- polar orthorhombic (space group No. 29) HfO2 co-substituted with La (12.5% of cation sites) and Si (6.25% of cation sites) plus compensating O-site vacancies (3.12% of O sites), mechanically free, single SQS configuration Hf26La4Si2O62, uniform polarization flip, spacer layers turn polar and polar layers turn into spacers: r2SCAN+rVV10 (remark: not checked against measurements; probably an upper bound) activation barrier for ferroelectric switching 58.4 meV per formula unit
- indium gallium oxide (amorphous, 1 In per 5 Ga), O atom (bonded to 4 Ga at 1.90 to 2.08 Å), pristine, quenched model 7: LAK on r2SCAN geometries (remark: such values missed their lab check; a learned potential made the glass) electric quadrupole coupling constant C_Q of the O-17 nucleus 2.15 MHz
- ceria (cerium(IV) oxide), Pt-for-Ce substitution: DFT-HSE06 (remark: spin-orbit coupling matters here, and is left out; less sure for a partly filled d or f shell; r2SCAN misplaces the host's 4f levels; an unsure finite-size correction; the host's gap may be too narrow) transition level ε(6+/2+) measured from the VBM 1.18 eV, transition level ε(6+/2+) measured down from the CBM 2.44 eV
- sapphire (aluminium oxide), Fe at an interstitial site, defect charge +3, spin moment 1 μ_B, 1×10²⁰ defects per cm³, 300 K, BTE-RTA, phonon-electron scattering not included: HSE06 (partly with r2SCAN force constants) + T-matrix and Boltzmann transport (remark: the same calculation in r2SCAN missed its lab check on dopants that give free carriers; the defect's scattering is probably a little low; leaves out scattering by the defect's spin or reorientation) 50% accumulation frequency of the lattice thermal conductivity 3.9 THz, MFP below which phonons contribute 50% of the lattice thermal conductivity 63 nm
- Ti diffusion along the coincidence interface of Mo(110) with Si-terminated 3C-SiC(111), 6:5 surface unit cells, twist angle 19.5°, in-plane strain in SiC of 2.3% and 0.2%: RPBE (remark: the same calculation in r2SCAN missed its lab check; an idealized interface; may depend on the cell's width) Ti interstitial(cy) migration barrier along [-111] 1.16 eV, Ti interstitial(cy) migration barrier along [1-12] 1.16 eV
- amorphous La2Si2O7, reaction La-O + H2S → La-SH + H-O of one molecule with one La-O bond, at one 2.41 Å bond picked for a low transition state, with the attacked La bonded to 7 O, and the leaving O to 1 Si and 2 La at angles of 97° and 121° to the bond: PBE0-D3(BJ) on r2SCAN+rVV10 geometries (remark: not checked against measurements; a learned potential made the glass; other bonds change too; the search is unsure in glasses with a metal) energy of the unreacted molecule adjacent to the bond vs. the isolated molecule and guest-free glass -0.65 eV
- single interstitial In atom in a-Zn2SiO4, average of the lowest-energy sites of the cells: r2SCAN+rVV10 on r2SCAN geometries (remark: not checked against measurements; a learned potential made the glass; a charge between them is left out, as it didn't stay on the guest) transition level ε(3+/+) measured from the VBM 1.73 eV
- the reaction AlH2F* → AlHF* + H* on Al-terminated Ni2Al3(10-11): r2SCAN+rVV10//rev-vdW-DF2 (remark: the same calculation in rev-vdW-DF2 missed its lab check) activation barrier relative to the adsorbed reactant 0.48 eV, E_TS relative to the gas-phase reactant -2.04 eV
- zirconium boride (P6/mmm, no. 191), Pt-for-B substitution: RPBE on r2SCAN geometries (remark: not checked against measurements; may not be converged with the cell's size) solution energy of Pt relative to bulk Pt and bulk B 3.55 eV
- the gas-phase abstraction SiBr4 + GeH3 → SiBr3 + GeH3Br: ωB97M-V//ωB97X-D3(BJ) ΔH_r(T = 298 K) 25.3 kJ mol⁻¹, Gibbs free energy of the products relative to the reactants at 100 °C and 1 bar 16.0 kJ mol⁻¹, Gibbs free energy of the products relative to the reactants at 200 °C and 1 bar 13.3 kJ mol⁻¹, Gibbs free energy of the products relative to the reactants at 300 °C and 1 bar 10.6 kJ mol⁻¹, Gibbs free energy of the products relative to the reactants at 400 °C and 1 bar 7.9 kJ mol⁻¹
- the aqueous cleavage of the Zr-O bond of Zr(OH)3-OZr(OH)3 (a cluster model of ZrO2) by acid hydrolysis with H3O⁺, 2 further explicit waters, etchant at 1 mol/L, hydrolysis: LC-ωPBE-D3(BJ)/SMD//B3LYP-D4 (remark: this method missed its lab check; the metal has fewer neighbors than in many solids, so may react far more easily than its film; the metal may hold too few waters; ωB97M-V's barriers on metals are below measured ones; forms with a further bridge, which can be much lower, were left out) ΔG‡ at 25 °C (maximum rise in G from the reactants or any prior minimum) 46.4 kJ mol⁻¹, log10 of the Eyring rate constant per bond (s⁻¹) at 25 °C and 1 M etchant 4.7
- α-cristobalite SiO2(101) with 4.9 single silanols per nm², band of the antisymmetric deformation of CH3 bonded to C (2 modes per cell) at the reacting site after the step O-MoCl4* + AlEt3 → O-MoEtCl3* + AlEt2Cl (earlier: MoCl5 binds at O-H and loses Cl as HCl), 1.6 nm² cell: rev-vdW-DF2 (remark: not checked against measurements; the product may have lower forms) infrared intensity per cell for polarization perpendicular to the surface 0.3 km/mol
- AlN(10-10), with one NH2 on each top Al and one H on each top N, N atom (in C2H8AlN2; bonded to 2 H and N; accepting an H bond from N) of the adsorbed product of the step N-AlEt2* + N2H4 → N-AlEt(NHNH2)* + C2H6 (earlier: AlEt3 monomer binds at N-H and loses Et as C2H6), coverage 1.08 per nm²: r2SCAN+rVV10 (remark: the product may have lower forms) nitrogen–hydrogen bond length 1.02 Å, bond distance R(N–N) 1.45 Å, H-to-acceptor distance in the hydrogen bond received from nitrogen 2.34 Å, Δz above the uppermost heavy atom of the adsorbate-free surface 2.2 Å
- β-trisilicon tetranitride (P6_3/m, no. 176), Hf-for-Si substitution complexed with a vacant N site, charge -1, on the N site with 3 Si at 1.73 Å, atom: Hf with 4 N at 2.05 to 2.79 Å and 2 Si at 2.55 to 2.63 Å, part of the defect: PBEsol ΔSCF on r2SCAN geometries (remark: such values missed their lab check, which had only other elements; the frozen core may make Hf's shifts 10 to 20% too large) Hf 4f BE shift referenced to the hafnium-on-silicon defect with charge 0 -1.21 eV
- F-terminated amorphous HfO2 (6.7 F nm⁻²), B atom (bonded to 3 Cl, and to O of the surface) of intact adsorbed BCl3, coverage 0.84 × 10¹⁴ cm⁻²: r2SCAN on r2SCAN+rVV10 geometries (remark: one small patch, and a learned potential made the glass; the surface is metastable, as it has a lower form) ground-state QTAIM charge of B 2.13 e, net Bader charge of the core-ionized boron atom, core-hole charge included 0.97 e, adsorbate's uptake of Bader electrons in response to core ionisation (overstates the charge transfer) 0.48
- SiHI2 on NiSi2(111) with Si termination and an I precoverage of 6.1 per nm², cell cross-section 1.15 nm^2: optB88-vdW//rev-vdW-DF2 (remark: the same calculation in rev-vdW-DF2 missed its lab check on clean surfaces) ΔE_f (vs. HI(g), SiH4(g), H2(g)) -1.60 eV, change in E_ads with respect to the pristine surface (positive = less strongly bound) 0.98 eV